Calculated properties

Compound; Space group; System; Method; Remark; Result
Pbcn FeAl3Si2(001) on Fm-3m MgO(100); -; -; r²SCAN+rVV10; this method failed a lab check: work of separation; separation work 1.28 J m-2
TiC(100)/LaMg2(100) stack; -; -; r²SCAN+rVV10; -; "separation work 2.10 J m-2; minimum distance across the interface d_min 2.14 Å; ΔΦ (TiC relative to LaMg2) 1.11 eV"
amorphous Al0.7Y0.3O0.91N0.39/4H-SiC heterojunction; -; -; r²SCAN with hybrid band edges; "a learned potential made the glass; this method failed a lab check: barrier for electrons"; electron tunneling barrier 0.515 eV
KI(110)/K3As(0001) stack, fit 2; -; -; r²SCAN+rVV10; -; "separation work 0.333 J m-2; minimum distance across the interface d_min 3.20 Å; interface dipole (ID) 0.260 eV"
Fm-3m Mg2Si(110) on F-43m YNiSb(110); -; -; r²SCAN+rVV10 with HSE06 band edges; -; "valence-band edge of Mg2Si above that of YNiSb -0.341 eV; conduction-band edge of Mg2Si above that of YNiSb -0.204 eV"
Na2Se(111)/SnSe(100) (Pnma) stack; -; -; r²SCAN+rVV10; -; "separation work 0.366 J m-2; minimum distance across the interface d_min 3.06 Å; interface dipole (ID) -1.02 eV"
Ni3Be2Zn2; No. 139; -; DFT (r2SCAN); -; "theoretical density 7.50 g/cc; E_compound − E_competing phases 26 meV per atom; atomization energy per atom 3.83 eV per atom; D(E_F) 0.26 per eV per atom"
HgGa2O4; No. 227; start: r²SCAN; G0W0 from r²SCAN; -; "smallest direct quasiparticle gap from G0W0 on top of r2SCAN 2.55 eV; minimum direct gap minus fundamental gap from G0W0 on top of r2SCAN 0.03 eV"
R-3m Sr3V2O8(01-12) on R-3m CaCN2(01-12); -; -; r²SCAN+rVV10; -; "separation work 1.14 J m-2; minimum distance across the interface d_min 2.32 Å; interface dipole (ID) -0.277 eV"
monoclinic MoTe2(001)/CaSe(100) stack; -; -; r²SCAN+rVV10; -; "minimum distance across the interface d_min 3.66 Å; interface dipole (ID) 0.131 eV"
P-3m1 HfS2(0001) on I-42d AgGaS2(110); -; -; r²SCAN+rVV10; -; "separation work 0.209 J m-2; minimum distance across the interface d_min 3.27 Å; interface dipole (ID) -0.0135 eV"
CdTe(111)B/BaI2(001) stack; -; -; r²SCAN+rVV10; -; "separation work 0.434 J m-2; minimum distance across the interface d_min 2.85 Å; interface dipole (ID) 1.09 eV"
1L SnSe/Cu(110); -; -; r²SCAN+rVV10; the sheet didn't stay whole; "unrelaxed work of adhesion 1.48 J m-2; monolayer–substrate separation 1.96 Å; contact work function 4.46 eV; E_vac(with sheet) − E_vac(without sheet) -0.434 eV"
Fm-3m BaF2(110) on R3c Ag3AsS3(11-20); -; -; r²SCAN+rVV10 with HSE06 band edges; -; "valence-band edge of BaF2 above that of Ag3AsS3 -4.22 eV; conduction-band edge of BaF2 above that of Ag3AsS3 2.84 eV"
Al(111)/Bi2TeO6(111) contact; -; -; r²SCAN+rVV10 with HSE06 band edges; this method failed a lab check: a barrier's change between two metals on one substrate; "n-type barrier height 0.315 eV; p-type barrier height 2.65 eV"
monoclinic HfO2(111)/AlInAs2(100) [zincblende (110)]; -; -; r²SCAN+rVV10 with HSE06 band edges; -; "valence-band edge of HfO2 above that of AlInAs2 -3.61 eV; conduction-band edge of HfO2 above that of AlInAs2 0.657 eV"
Rh(001) on Ca-ended CaZrO3(010) (orthorhombic perovskite structure); -; -; r²SCAN+rVV10 with HSE06 band edges; -; n-type barrier height 2.51 eV
P42/mnm SnO2(100) on Fm-3m CaO(100); -; -; r²SCAN+rVV10; -; "separation work 0.524 J m-2; minimum distance across the interface d_min 2.60 Å; interface dipole (ID) 1.56 eV"
Sc3B4O; No. 166; -; DFT (r2SCAN); -; ΔH_f -1.51 eV per atom
Im-3m W(111) on F-43m AlSb(111)B, fit 3; -; -; r²SCAN+rVV10; -; "minimum distance across the interface d_min 2.63 Å; interface dipole (ID) -1.03 eV"
ScAl3(111)/trigonal La2O3(0001) stack; -; -; r²SCAN+rVV10; -; "minimum distance across the interface d_min 1.92 Å; interface dipole (ID) 2.20 eV"
3C-silicon carbide; No. 216; -; DFT (r2SCAN); -; magnetic moment per atom 0.00 Bohr magnetons per atom
KMgF3(100)/ScF3(110), fit 3; -; -; r²SCAN+rVV10 with HSE06 band edges; -; "valence-band edge of KMgF3 above that of ScF3 1.61 eV; conduction-band edge of KMgF3 above that of ScF3 2.62 eV"
C2/c SrSiO3(10-1) on C2221 Y3TaO7(110); -; -; r²SCAN+rVV10 with HSE06 band edges; -; "valence-band edge of SrSiO3 above that of Y3TaO7 -0.965 eV; conduction-band edge of SrSiO3 above that of Y3TaO7 0.427 eV"
Ba2TiSnO6; Amm2; -; hybrid DFT (HSE06); -; "theoretical smallest direct gap 4.23 eV; theoretical band gap in the presence of spin-orbit coupling 3.81 eV"
In0.8125Ga0.1875As/In0.5Al0.5As0.875P0.125 on InP(001); -; -; HSE06 + spin-orbit coupling; -; "conduction-band edge of In0.5Al0.5As0.875P0.125 above that of In0.8125Ga0.1875As 0.686 eV; valence-band edge of In0.8125Ga0.1875As above that of In0.5Al0.5As0.875P0.125 0.398 eV; theoretical band gap E_g of In0.8125Ga0.1875As 0.421 eV; theoretical band gap E_g of In0.5Al0.5As0.875P0.125 1.51 eV"
KCl(100)/Cu2CdGeTe4(001) stack; -; -; r²SCAN+rVV10; -; "separation work 0.287 J m-2; minimum distance across the interface d_min 2.41 Å; interface dipole (ID) -0.997 eV"
PbZrO3/Pb0.5Sr0.5ZrO3 interface (substrate: LaInO3(001)); -; -; a dielectric-dependent hybrid + spin-orbit coupling; this method failed a lab check: barrier for electrons; conduction-band edge of Pb0.5Sr0.5ZrO3 above that of PbZrO3 0.814 eV
β-Al0.25In0.5Ga1.25O3/β-AlGa0.5In0.5O3 interface (substrate: β-Al0.5In0.5GaO3(−201)); -; -; a dielectric-dependent hybrid + spin-orbit coupling; this method failed a lab check: barrier for holes; valence-band edge of β-Al0.25In0.5Ga1.25O3 above that of β-AlGa0.5In0.5O3 0.201 eV
Hf5AlSn3; P63/mcm; -; DFT (r2SCAN); -; "E_compound − E_competing phases -13 meV per atom; D(E_F) 0.55 per eV per atom"
Ti5Te4(110)/tetragonal GeO2(100) stack; -; -; r²SCAN+rVV10; this method failed a lab check: work of separation; separation work 1.13 J m-2
Ta2C(0001)/MgO2H2(0001) stack, fit 2; -; -; r²SCAN+rVV10; -; "minimum distance across the interface d_min 2.08 Å; interface dipole (ID) 3.40 eV"